Relaxed structures from a DFT study of TaCl5 adsorbed on fluorinated monoclinic ZrO2(-111), with 18.0 F per nm²

They can include metastable forms and reference structures, such as a clean host or a free molecule. Learned potentials proposed many of the starting structures, and made any amorphous part.

A slab (Cl5F48O48TaZr36), relaxed in r2SCAN+rVV10 with the first 48 atoms held:
138
Lattice="11.9703 0 0 -4.9808 11.1149 0 0 0 32" pbc="T T F"
F 9.416 1.998 5.005
F 3.769 5.708 5.004
F -1.879 9.416 5
F 6.556 1.361 5.582
F 0.907 5.067 5.582
F 7.224 8.771 5.582
F 2.499 2.95 5.812
F 8.819 6.657 5.812
F 3.168 10.36 5.813
F -0.054 2.424 5.918
F 6.268 6.127 5.92
F 0.618 9.832 5.919
F 1.662 0.015 6.116
F 7.983 3.722 6.116
F 2.332 7.427 6.116
F 10.669 0.321 6.457
F 5.018 4.027 6.457
F -0.633 7.733 6.457
Zr 9.733 2.516 6.792
Zr 4.082 6.221 6.792
Zr -1.568 9.925 6.79
O 4.276 0.652 6.855
O -1.375 4.358 6.854
O 4.945 8.062 6.856
Zr 6.382 0.217 7.083
Zr 0.731 3.923 7.081
Zr 7.05 7.628 7.082
Zr 3.832 2.529 7.253
Zr -1.818 6.235 7.253
Zr 4.502 9.94 7.253
F 8.421 0.907 7.529
F 2.77 4.612 7.528
F -2.88 8.319 7.529
Zr 0.495 0.382 7.725
Zr 6.815 4.087 7.724
Zr 1.165 7.793 7.724
F 1.828 2.098 7.913
F 8.149 5.802 7.914
F 2.499 9.507 7.915
O 5.924 2.207 7.965
O 0.273 5.912 7.965
O 6.593 9.617 7.966
O -0.662 2.122 8.224
O 5.658 5.827 8.225
O 0.008 9.533 8.225
O 8.57 3.279 8.473
O 2.92 6.984 8.473
O -2.73 10.69 8.473
O 3.859 2.967 9.207
O -1.78 6.696 9.206
O 4.52 10.383 9.202
O 6.657 0.246 9.544
O 1.036 3.965 9.538
O 7.329 7.654 9.533
O 0.219 0.294 9.833
O 6.542 3.999 9.847
O 0.908 7.696 9.803
Zr -0.075 5.722 10.134
O 4.215 0.448 10.222
Zr 5.533 2.016 10.177
O -1.402 4.159 10.2
Zr 6.208 9.45 10.156
Zr -0.288 2.38 10.302
Zr 6.04 6.084 10.348
O 4.902 7.887 10.334
Zr 0.376 9.77 10.388
Zr 8.61 3.544 10.505
Zr 2.942 7.274 10.543
Zr -2.695 10.963 10.523
O 9.732 1.743 10.573
O 4.079 5.472 10.562
O -1.574 9.129 10.64
Zr -2.871 7.553 10.746
Zr 8.432 0.172 10.764
Zr 2.83 3.877 10.762
O 1.741 1.904 11.031
O 8.122 5.595 11.028
O 2.46 9.345 11.049
O 7.33 1.974 11.396
O 1.682 5.702 11.425
O -3.985 9.383 11.385
O 4.475 2.877 11.736
O -1.212 6.419 11.724
O 5.166 10.363 11.702
F 0.5 8.086 12.262
O -0.251 2.789 12.387
O 6.263 6.563 12.377
O 0.499 10.486 12.385
O 2.611 0.102 12.637
O 9.013 3.749 12.597
O 3.158 7.493 12.739
O 2.376 3.697 12.842
O 8.075 0.022 12.945
O -3.122 7.431 12.913
Zr 1.494 1.86 13.119
F 6.517 3.857 13.085
Zr 7.898 5.551 13.135
Zr 2.061 9.293 13.141
F 0.141 0.157 13.184
O 4.304 5.368 13.423
F 6.246 8.887 13.483
Zr -0.978 7.177 13.582
Zr -3.552 9.431 13.626
F 5.608 1.544 13.683
Zr 7.714 2.063 13.655
Zr 2.28 5.705 13.658
Zr 5.091 10.796 13.729
Zr 4.448 3.454 13.815
F 0.165 5.129 13.794
O -1.468 9.064 13.859
O 9.78 1.651 13.957
Zr -1.372 3.468 14.005
Zr 5.058 7.184 14.132
Zr -0.734 10.956 14.123
F -2.194 5.526 14.206
F 1.055 7.327 14.348
F 3.228 1.834 14.394
F 3.865 9.218 14.403
F 6.726 5.944 14.742
F 0.384 2.44 14.761
F 1.022 9.848 14.775
F 8.411 3.608 14.881
F -2.907 10.863 14.957
F 2.825 4.282 15.093
F 3.284 6.762 15.176
F 8.075 8.442 15.207
F 7.54 1.094 15.292
F 5.525 3.438 15.401
F 6.006 10.651 15.404
F 5.501 7.775 15.864
F 4.479 0.263 15.951
F -1.166 4.051 15.989
Cl -1.163 7.222 16.22
Cl 1.123 5.246 17.351
Cl 8.552 5.27 17.483
Ta -1.149 5.179 17.783
Cl -1.116 3.209 18.884
Cl -1.076 6.556 19.56

A slab (Cl5F48O48TaZr36), relaxed in r2SCAN+rVV10 with the first 48 atoms held:
138
Lattice="11.9703 0 0 -4.9808 11.1149 0 0 0 32" pbc="T T F"
F 9.416 1.998 5.005
F 3.769 5.708 5.004
F -1.879 9.416 5
F 6.556 1.361 5.582
F 0.907 5.067 5.582
F 7.224 8.771 5.582
F 2.499 2.95 5.812
F 8.819 6.657 5.812
F 3.168 10.36 5.813
F -0.054 2.424 5.918
F 6.268 6.127 5.92
F 0.618 9.832 5.919
F 1.662 0.015 6.116
F 7.983 3.722 6.116
F 2.332 7.427 6.116
F 10.669 0.321 6.457
F 5.018 4.027 6.457
F -0.633 7.733 6.457
Zr 9.733 2.516 6.792
Zr 4.082 6.221 6.792
Zr -1.568 9.925 6.79
O 4.276 0.652 6.855
O -1.375 4.358 6.854
O 4.945 8.062 6.856
Zr 6.382 0.217 7.083
Zr 0.731 3.923 7.081
Zr 7.05 7.628 7.082
Zr 3.832 2.529 7.253
Zr -1.818 6.235 7.253
Zr 4.502 9.94 7.253
F 8.421 0.907 7.529
F 2.77 4.612 7.528
F -2.88 8.319 7.529
Zr 0.495 0.382 7.725
Zr 6.815 4.087 7.724
Zr 1.165 7.793 7.724
F 1.828 2.098 7.913
F 8.149 5.802 7.914
F 2.499 9.507 7.915
O 5.924 2.207 7.965
O 0.273 5.912 7.965
O 6.593 9.617 7.966
O -0.662 2.122 8.224
O 5.658 5.827 8.225
O 0.008 9.533 8.225
O 8.57 3.279 8.473
O 2.92 6.984 8.473
O -2.73 10.69 8.473
O 3.854 2.962 9.205
O -1.792 6.676 9.189
O 4.517 10.374 9.221
O 6.676 0.254 9.549
O 1.01 3.948 9.517
O 7.319 7.66 9.516
O 0.217 0.289 9.843
O 6.547 3.981 9.844
O 0.9 7.705 9.842
Zr -0.083 5.724 10.121
Zr 5.541 2.026 10.153
Zr 6.215 9.438 10.159
O 4.245 0.464 10.284
Zr -0.281 2.367 10.331
O -1.406 4.169 10.289
Zr 6.036 6.065 10.326
O 4.926 7.87 10.328
Zr 0.397 9.784 10.347
Zr 8.616 3.542 10.521
O 4.068 5.44 10.541
Zr 2.956 7.243 10.545
Zr -2.693 10.953 10.537
O 9.716 1.732 10.564
O -1.567 9.15 10.578
Zr -2.874 7.588 10.728
Zr 8.441 0.155 10.797
Zr 2.791 3.878 10.767
O 1.778 1.91 11.02
O 8.099 5.608 11.013
O 2.462 9.317 11.06
O 7.324 1.95 11.435
O 1.67 5.663 11.371
O -3.973 9.372 11.367
O 4.5 2.928 11.717
O -1.182 6.619 11.66
O 5.125 10.329 11.762
O -0.24 2.68 12.383
O 6.039 6.243 12.394
O 0.473 10.15 12.389
O 2.647 0.095 12.641
O 8.933 3.759 12.636
O 3.32 7.463 12.639
O 2.389 3.701 12.906
O -3.255 7.374 12.856
F 0.811 7.553 12.914
F 0.163 0.13 12.952
O 3.067 11.091 13.029
Zr 1.5 1.83 13.12
Zr 7.809 5.522 13.125
F 6.482 3.765 13.201
Zr 2.188 9.206 13.168
F -0.106 5.005 13.33
F 6.263 8.617 13.321
F 5.603 1.389 13.566
Zr 7.71 1.999 13.646
Zr -1.178 7.069 13.602
Zr 4.426 3.399 13.732
Zr -3.652 9.362 13.745
O 9.741 1.576 13.838
Zr 1.929 5.728 13.766
Zr 5.224 10.776 13.758
O -1.541 8.969 13.86
O 3.997 5.309 14.014
Zr -1.387 3.422 14.095
Zr 4.909 7.102 14.1
Zr -0.738 10.827 14.081
F 3.236 1.846 14.426
F -2.355 5.551 14.39
F 4.03 9.205 14.377
F 0.305 2.144 14.738
F 0.971 9.594 14.723
F 6.694 5.972 14.752
F 8.447 3.446 14.928
F 2.638 7.28 14.915
F 0.166 6.668 15.036
F 6.757 10.179 14.991
F -2.808 10.793 14.973
F -3.647 8.141 15.226
F 1.765 4.559 15.259
F 5.37 3.227 15.397
F 7.347 1.177 15.487
F 4.558 0.168 15.884
F -1.009 3.951 15.859
F 5.147 7.537 15.92
Cl 9.864 0.213 16.504
Cl 2.178 9.768 17.309
Ta 7.799 0.836 17.701
Cl 8.654 2.969 17.76
Cl 5.715 1.552 18.183
Cl 8.569 0.345 19.756
